* amorphous In-Ga-Zn oxide (In:Ga:Zn = 10:1:1), O atom (bonded to 2 In and 1 Ga; 1.98 Å from the defect) at interstitial H (charge +1; as a hydroxyl; nearest metals In at 2.6 Å, Ga at 2.7 Å, In at 2.7 Å, In at 3.3 Å and In at 3.4 Å): HSE06 on r2SCAN geometries (remark: such values missed their lab check; a learned potential made the glass; includes a lasting rearrangement of the glass) ¹⁷O C_Q 3.67 MHz
* amorphous In-Zn mixed oxide with a molar In-to-Zn ratio of 2:1, O atom (bonded to 3 In; 2.83 Å from the defect) at an O vacancy holding two H (charge +2; as one H on metal and a hydroxyl; the missing O was bonded to 3 In and 1 Zn; nearest metals In at 2.1 Å, In at 2.1 Å, In at 2.6 Å, Zn at 2.9 Å and In at 3.2 Å): HSE06 on r2SCAN geometries (remark: such values missed their lab check; a learned potential made the glass) ¹⁷O C_Q 5.64 MHz
* amorphous Ga-Zn mixed oxide with a molar Ga-to-Zn ratio of 2:1, O atom (bonded to 2 Ga and 1 Zn at 1.86 to 1.95 Å) (the higher in coupling of 2 such), melt-quench model no. 5, without defects: r2SCAN meta-GGA (remark: such values missed their lab check; a learned potential made the glass) ¹⁷O C_Q 5.87 MHz, EFG tensor asymmetry 0.42
* amorphous Ga-Zn mixed oxide with a molar Ga-to-Zn ratio of 1:1, O atom (bonded to 2 Ga and 1 Zn; 2.88 Å from the defect) at an O vacancy holding one H (charge +1; as H on metal; the missing O was bonded to 1 Ga and 3 Zn; nearest metals Ga at 1.9 Å, Zn at 2.1 Å, Zn at 2.7 Å, Ga at 2.8 Å and Zn at 3.1 Å): HSE06 on r2SCAN geometries (remark: such values missed their lab check; a learned potential made the glass) ¹⁷O C_Q 5.92 MHz
* amorphous In-Ga mixed oxide with a molar In-to-Ga ratio of 2:1, O atom (bonded to 3 In and 1 Ga at 1.88 to 2.30 Å), melt-quench model no. 5, without defects: r2SCAN meta-GGA (remark: such values missed their lab check; a learned potential made the glass) ¹⁷O C_Q 2.02 MHz, EFG tensor asymmetry 0.84
* amorphous In-Ga-Zn oxide (In:Ga:Zn = 3:1:1), O atom (bonded to 2 In and 1 Zn; 3.32 Å from the defect) at an O vacancy with one H 2.2 Å away (charge -1; as H on metal; the missing O was bonded to 2 In and 1 Zn; the metals nearest to the vacant site are In at 1.6 Å, Zn at 1.7 Å, In at 2.4 Å, Ga at 3.3 Å and In at 3.5 Å): LAK on r2SCAN geometries (remark: such values missed their lab check; a learned potential made the glass; it may ionize in a larger cell; metals trap two of the electrons, and in HSE06 such forms are almost never as stable as charge +1) ¹⁷O C_Q 4.86 MHz
* amorphous 1:1:4 indium-gallium-zinc oxide, O atom (bonded to 1 In and 3 Zn; 2.86 Å from the defect) at an O vacancy holding one H (charge +1; as H on metal; the missing O was bonded to 1 In and 3 Zn; nearest metals Zn at 1.8 Å, Zn at 1.8 Å, Zn at 2.0 Å, In at 2.4 Å and Ga at 3.6 Å): r2SCAN meta-GGA (remark: such values missed their lab check; a learned potential made the glass) ¹⁷O C_Q -1.82 MHz, EFG tensor asymmetry 0.72
* amorphous In-Zn mixed oxide with a molar In-to-Zn ratio of 1:1, O atom (bonded to 1 In and 2 Zn at 1.94 to 2.04 Å), melt-quench model no. 7, without defects: r2SCAN meta-GGA (remark: such values missed their lab check; a learned potential made the glass) ¹⁷O C_Q 4.82 MHz, EFG tensor asymmetry 0.22
* amorphous 1:3:2 indium-gallium-zinc oxide, O atom (bonded to 1 In, 1 Ga and 1 Zn at 1.86 to 2.08 Å), melt-quench model no. 6, without defects: r2SCAN meta-GGA (remark: such values missed their lab check; a learned potential made the glass) ¹⁷O C_Q 6.60 MHz, EFG tensor asymmetry 0.28
* amorphous-phase In2O3, O atom (bonded to 4 In; 3.36 Å from the defect) at interstitial H (charge -1; as H on metal; nearest metals In at 2.0 Å, In at 2.1 Å, In at 2.4 Å, In at 2.8 Å and In at 3.3 Å): HSE06 on r2SCAN geometries (remark: such values missed their lab check; a learned potential made the glass; usually not the lowest form at this charge; the sign means little, as η is near 1) ¹⁷O C_Q 1.38 MHz
* amorphous 5:1:6 indium-gallium-zinc oxide, O atom (bonded to 1 In and 3 Zn; 3.10 Å from the defect) at an O vacancy (charge +2; the missing O was bonded to 4 Zn; nearest metals Zn at 2.5 Å, Zn at 2.6 Å, Zn at 2.6 Å, Zn at 2.9 Å and Zn at 3.0 Å): r2SCAN meta-GGA (remark: such values missed their lab check; a learned potential made the glass) ¹⁷O C_Q -1.31 MHz, EFG tensor asymmetry 0.30
* amorphous In-Zn mixed oxide with a molar In-to-Zn ratio of 1:2, O atom (bonded to 3 In and 1 Zn; 3.46 Å from the defect) at an O vacancy holding one H (charge -1; as H on metal; the missing O was bonded to 2 In and 2 Zn; nearest metals Zn at 1.9 Å, In at 2.1 Å, Zn at 2.4 Å, In at 2.5 Å and Zn at 2.9 Å): r2SCAN meta-GGA (remark: such values missed their lab check; a learned potential made the glass; it may ionize in a larger cell; metals trap two of the electrons, and in HSE06 such forms are almost never as stable as charge +1; includes a lasting rearrangement of the glass; the sign means little, as η is near 1) ¹⁷O C_Q -2.76 MHz, EFG tensor asymmetry 0.96
* amorphous In-Zn mixed oxide with a molar In-to-Zn ratio of 5:1, O atom (bonded to 2 In and 2 Zn at 1.97 to 2.18 Å), melt-quench model no. 5, without defects: r2SCAN meta-GGA (remark: such values missed their lab check; a learned potential made the glass; the sign means little, as η is near 1) ¹⁷O C_Q -1.46 MHz, EFG tensor asymmetry 0.91
* amorphous 3:2:1 indium-gallium-zinc oxide, O atom (of a hydroxyl; neighbours Ga at 1.96 Å (which has 4 O), In at 2.17 Å (6 O); H at 0.973 Å; 0.97 Å from the defect) at interstitial H (charge -1; as a hydroxyl; nearest metals Ga at 2.5 Å, In at 2.6 Å, Zn at 2.6 Å, Zn at 3.0 Å and In at 3.1 Å): r2SCAN meta-GGA (remark: such values missed their lab check; a learned potential made the glass; it may ionize in a larger cell; metals trap two of the electrons, and in HSE06 such forms are almost never as stable as charge +1; includes a lasting rearrangement of the glass) ¹⁷O C_Q -6.24 MHz, EFG tensor asymmetry 0.62
* amorphous 1:4:1 indium-gallium-zinc oxide, O atom (bonded to 3 Ga; 2.27 Å from the defect) at interstitial H (charge +1; as a hydroxyl; nearest metals Ga at 2.4 Å, Ga at 2.4 Å, Ga at 2.8 Å, Zn at 3.0 Å and Ga at 3.1 Å): HSE06 on r2SCAN geometries (remark: such values missed their lab check; a learned potential made the glass) ¹⁷O C_Q 5.18 MHz
* amorphous 2:1:2 indium-gallium-zinc oxide, O atom (bonded to 1 In and 2 Zn at 1.92 to 2.05 Å), melt-quench model no. 7, without defects: r2SCAN meta-GGA (remark: such values missed their lab check; a learned potential made the glass) ¹⁷O C_Q 5.08 MHz, EFG tensor asymmetry 0.84
* amorphous Ga-Zn oxide (Ga:Zn = 5:1), O atom (bonded to 2 Ga and 1 Zn at 1.83 to 2.03 Å), defect-free, quenched sample 6: HSE06 on r2SCAN geometries (remark: such values missed their lab check; a learned potential made the glass) ¹⁷O C_Q 4.05 MHz
* amorphous 2:1:1 indium-gallium-zinc oxide, O atom (bonded to 3 In and 1 Ga at 1.88 to 2.23 Å), melt-quench model no. 8, without defects: HSE06 on r2SCAN geometries (remark: such values missed their lab check; a learned potential made the glass) ¹⁷O C_Q 1.55 MHz
* amorphous Ga-Zn oxide (Ga:Zn = 1:2), O atom (bonded to 4 Zn; 2.73 Å from the defect) at an O vacancy holding two H (charge 0; as two H on metals; the missing O was bonded to 1 Ga and 3 Zn; nearest metals Ga at 1.8 Å, Zn at 2.1 Å, Zn at 2.2 Å, Zn at 3.1 Å and Zn at 3.2 Å): r2SCAN meta-GGA (remark: such values missed their lab check; a learned potential made the glass; includes a lasting rearrangement of the glass) ¹⁷O C_Q -2.41 MHz, EFG tensor asymmetry 0.47
* amorphous In-Ga oxide (In:Ga = 1:1), O atom (bonded to 2 In and 1 Ga; 2.87 Å from the defect) at an O vacancy with one H 4.3 Å away (charge -1; as H on metal; the missing O was bonded to 1 In and 2 Ga; the metals nearest to the vacant site are Ga at 1.6 Å, Ga at 1.7 Å, In at 1.8 Å, Ga at 2.7 Å and Ga at 4.2 Å): LAK on r2SCAN geometries (remark: such values missed their lab check; a learned potential made the glass; metals trap two of the electrons, and in HSE06 such forms are almost never as stable as charge +1) ¹⁷O C_Q 4.04 MHz
* amorphous InGaZnO4 with a low mass density of 5.24 g cm⁻³, O atom (bonded to 1 In, 1 Ga and 1 Zn; 3.35 Å from the defect) at an O vacancy with one H 2.5 Å away (charge -1; as H on metal; the missing O was bonded to 2 In and 2 Zn; the metals nearest to the vacant site are In at 1.7 Å, Zn at 1.8 Å, In at 2.1 Å, Zn at 2.3 Å and Ga at 3.4 Å): HSE06 on r2SCAN geometries (remark: such values missed their lab check; a learned potential made the glass; it may ionize in a larger cell; metals trap two of the electrons, and in HSE06 such forms are almost never as stable as charge +1; the sign means little, as η is near 1) ¹⁷O C_Q 3.34 MHz
* amorphous In-Ga-Zn oxide (In:Ga:Zn = 3:1:2), O atom (bonded to 1 In, 1 Ga and 1 Zn; 3.35 Å from the defect) at interstitial H (charge +1; as a hydroxyl; nearest metals In at 2.5 Å, Ga at 2.5 Å, In at 2.6 Å, In at 2.7 Å and Zn at 2.8 Å): LAK on r2SCAN geometries (remark: such values missed their lab check; a learned potential made the glass) ¹⁷O C_Q 4.38 MHz
* amorphous 1:2:1 indium-gallium-zinc oxide, O atom (bonded to 3 In and 1 Zn; 3.56 Å from the defect) at interstitial H (charge -1; as a hydroxyl; nearest metals In at 2.5 Å, Zn at 2.6 Å, In at 2.7 Å, In at 2.7 Å and Zn at 2.8 Å): HSE06 on r2SCAN geometries (remark: such values missed their lab check; a learned potential made the glass; it may ionize in a larger cell; metals trap two of the electrons, and in HSE06 such forms are almost never as stable as charge +1; includes a lasting rearrangement of the glass) ¹⁷O C_Q 3.69 MHz
* amorphous 1:3:6 indium-gallium-zinc oxide, O atom (bonded to 3 Ga; 3.17 Å from the defect) at an O vacancy holding one H (charge -1; as H on metal; the missing O was bonded to 1 Ga and 3 Zn; nearest metals Zn at 1.7 Å, Ga at 1.8 Å, Zn at 2.1 Å, Zn at 2.1 Å and Ga at 3.4 Å): HSE06 on r2SCAN geometries (remark: such values missed their lab check; a learned potential made the glass; it may ionize in a larger cell; metals trap two of the electrons, and in HSE06 such forms are almost never as stable as charge +1) ¹⁷O C_Q 4.91 MHz
* amorphous In-Ga-Zn oxide (In:Ga:Zn = 2:3:1), O atom (bonded to 1 Ga and 3 Zn; 3.30 Å from the defect) at an O vacancy (charge +2; the missing O was bonded to 2 Ga and 1 Zn; nearest metals Ga at 1.7 Å, Ga at 2.3 Å, Zn at 2.5 Å, Ga at 3.4 Å and Zn at 3.7 Å): r2SCAN meta-GGA (remark: such values missed their lab check; a learned potential made the glass; includes a lasting rearrangement of the glass; the sign means little, as η is near 1) ¹⁷O C_Q -2.03 MHz, EFG tensor asymmetry 0.91
* amorphous 2:1:3 indium-gallium-zinc oxide, O atom (bonded to 1 In and 3 Zn; 1.91 Å from the defect) at interstitial H (charge +1; as a hydroxyl; nearest metals Zn at 2.4 Å, Zn at 2.4 Å, In at 2.5 Å, In at 2.6 Å and In at 2.7 Å): r2SCAN meta-GGA (remark: such values missed their lab check; a learned potential made the glass) ¹⁷O C_Q -3.58 MHz, EFG tensor asymmetry 0.57
* amorphous In-Ga mixed oxide with a molar In-to-Ga ratio of 1:2, O atom (bonded to 2 In and 1 Ga; 3.86 Å from the defect) at interstitial H (charge +1; as a hydroxyl; nearest metals Ga at 2.4 Å, Ga at 2.5 Å, In at 2.6 Å, Ga at 2.9 Å and In at 3.3 Å): LAK on r2SCAN geometries (remark: such values missed their lab check; a learned potential made the glass; includes a lasting rearrangement of the glass) ¹⁷O C_Q -4.49 MHz
* amorphous In-Ga oxide (In:Ga = 1:5), O atom (neighbours Ga at 1.86 Å (which has 4 O), Ga at 1.92 Å (5 O), In at 2.03 Å (5 O); 2.39 Å from the defect) at interstitial H (charge -1; as H on metal; nearest metals Ga at 1.6 Å, Ga at 2.1 Å, In at 2.9 Å, Ga at 3.0 Å and Ga at 3.0 Å): LAK on r2SCAN geometries (remark: such values missed their lab check; a learned potential made the glass; usually not the lowest form at this charge) ¹⁷O C_Q 6.39 MHz, EFG tensor asymmetry 0.33
* amorphous 4:1:1 indium-gallium-zinc oxide, O atom (bonded to 3 In; 2.70 Å from the defect) at an O vacancy holding two H (charge 0; as two H on metals; the missing O was bonded to 3 In; nearest metals In at 2.1 Å, In at 2.2 Å, In at 2.2 Å, In at 3.0 Å and In at 3.4 Å): r2SCAN meta-GGA (remark: such values missed their lab check; a learned potential made the glass) ¹⁷O C_Q 4.22 MHz, EFG tensor asymmetry 0.34
* amorphous In-Zn oxide (In:Zn = 1:5), O atom (bonded to 1 In and 3 Zn; 3.00 Å from the defect) at interstitial H (charge -1; as H on metal; nearest metals Zn at 1.6 Å, Zn at 1.6 Å, Zn at 2.6 Å, Zn at 2.7 Å and Zn at 2.9 Å): LAK on r2SCAN geometries (remark: such values missed their lab check; a learned potential made the glass; the structure isn't a minimum in HSE06; usually not the lowest form at this charge; includes a lasting rearrangement of the glass; the sign means little, as η is near 1) ¹⁷O C_Q -0.83 MHz
* amorphous In-Ga mixed oxide with a molar In-to-Ga ratio of 3:1, O atom (bonded to 1 In and 2 Ga; to 2 In and 2 Ga without the defect; 2.60 Å from the defect) at an O vacancy (charge +2; the missing O was bonded to 3 In and 1 Ga; nearest metals In at 2.1 Å, In at 2.2 Å, In at 2.6 Å, Ga at 2.6 Å and In at 3.6 Å): LAK on r2SCAN geometries (remark: such values missed their lab check; a learned potential made the glass) ¹⁷O C_Q 4.70 MHz
* amorphous In-Zn mixed oxide with a molar In-to-Zn ratio of 1:3, O atom (bonded to 4 Zn; 4.00 Å from the defect) at two interstitial H from a split H2 (charge 0; as one H on metal and a hydroxyl; the metals nearest to either H are Zn at 1.6 Å, Zn at 2.3 Å, Zn at 2.4 Å, Zn at 2.4 Å and Zn at 2.6 Å): LAK on r2SCAN geometries (remark: such values missed their lab check; a learned potential made the glass) ¹⁷O C_Q -1.68 MHz